Simulation summary

| crystal | space group | case | theory | remark | result |
|---|---|---|---|---|---|
| reaction OCH3(g) + e⁻ → CH3⁺(g) + O(g) + 2e⁻ | - | parent molecule: methoxy radical | B2GP-PLYP-D3(BJ)//ωB97X-D3(BJ) | not checked against measurements | thermochemical threshold Eth(0 K) 13.51 eV |
| dissociation of adsorbed CF3CO into adsorbed CF2CO and F on Rh(211) | - | - | harmonic transition-state theory on optB88-vdW//rev-vdW-DF2 | the same calculation in rev-vdW-DF2 missed its lab check on barriers | log10 of the forward rate constant in s⁻¹ at 200 °C 3.3; log10 of the forward rate constant in s⁻¹ at 300 °C 4.9; log10 of the forward rate constant in s⁻¹ at 400 °C 6.1; log10 of the reverse reaction rate per site in s⁻¹ at unit coverages and 300 °C -1.1 |
| gas-phase reaction Ni(CO)3(PF3) → Ni(CO)3 + PF3 | - | - | ωB97M-V//PBE0-D3(BJ) | this method missed its lab check | ΔH_diss(298 K) of the bond 102.7 kJ mol⁻¹; Gibbs free energy of reaction at 298 K and 1 bar 53 kJ mol⁻¹; Gibbs free energy of reaction at 500 K and 1 bar 18 kJ mol⁻¹; Gibbs free energy of reaction at 700 K and 1 bar -17 kJ mol⁻¹ |
| free-standing 1T-HfS2 monolayer with Br at the S site | - | - | r²SCAN+rVV10 | a shallow level, mostly set by the cell's size; depends on the cell's size; such values missed their lab check | donor level (+/0) above Ev 1.39 eV; donor level (+/0) below Ec 0.24 eV; ε(+1/0) vs. vacuum -5.32 eV |
| (41-54) twinning boundary in the WC-type phase of MoP | - | - | DFT (r2SCAN) | - | minimum Mo-Mo internuclear distance 2.82 angstrom; minimum Mo-P distance 2.34 angstrom; minimum P-P internuclear distance 2.22 angstrom |
| diamond (C) | - | substitutional Pd dopant (PdC), net charge: -1, number of unpaired electrons: 3 | DFT (r2SCAN) | - | Pd displacement from the ideal lattice site 0.00 angstrom |
| wurtzite GaN | #186 | substitutional Cu impurity at the Ga site (CuGa), charge 0, spin 1, about Cs symmetry, nucleus: N with 3 Ga at 1.95 to 1.96 Å and 1 Cu at 1.99 Å, 1.99 Å from the atom with the most spin, mean of 2 alike | hybrid DFT (HSE06) | - | Np↑ − Np↓ in the atom's PAW sphere 0.232 electrons |
| second intermediate in Ge–O bond cleavage of Ge(OH)2F-OGe(OH)3 (GeO2 cluster model) by HF in water | - | 3 further explicit waters, etchant at 1 mol/L, associative path; at this point: adduct | ωB97M-V/SMD//B3LYP-D4 | - | Ge-O WBO (bond to leaving group) 0.72; intrinsic atomic orbital (IAO) charge on the Ge center 1.84 e; IAO atomic charge on the departing O atom -0.93 e |
| monoclinic ZrO2 | - | substitutional Ge impurity at the Zr site (GeZr), charge +1, spin 1/2, about C1 symmetry, nucleus: O with 1 Ge at 1.88 Å and 2 Zr at 2.15 to 2.28 Å, 2.62 Å from the atom with the most spin | r²SCAN on HSE06 geometries | in a test radical the isotropic part was over 25% off the all-electron value | isotropic ¹⁷O HFCC -5.23 MHz; ¹⁷O dipolar hyperfine coupling T (A∥ = a_iso + 2T) -8.13 MHz |
| P segregated to the coincidence interface between Mo(110) and Si-terminated 3C-SiC(111) | - | substitutional at the Mo site under greatest compression, 0.84 nm² per solute, 6:5 supercell matching, rotation 19.5°, in-plane strain in SiC of 2.3% and 0.2% | DFT (r2SCAN) | not checked against measurements; an idealized interface, with no sites tried inside the SiC | dopant or impurity segregation energy, bulk Mo substitutional site as zero (negative if trapped) -0.44 eV |
| amorphous InGaZnO4 of low density (5.53 g/cm³) | - | O atom (bonded to 2 In and 1 Ga; 3.74 Å from the defect) at interstitial H (charge -1; as H on metal; nearest metals Ga at 1.5 Å, Ga at 2.5 Å, Ga at 2.6 Å, Zn at 3.2 Å and Ga at 3.4 Å) | HSE06 on r²SCAN geometries | such values missed their lab check; a learned potential made the glass; usually not the lowest form at this charge; includes a lasting rearrangement of the glass | ¹⁷O quadrupolar coupling constant C_Q 5.52 MHz |
| clean Ir(111) surface | - | intact adsorbed Mo(CO)6, surface coverage 0.98 nm⁻² | r²SCAN on r²SCAN+rVV10 geometries | at best metastable, as a reacted form is lower | work function (WF) of the surface with the adsorbed species 5.86 eV |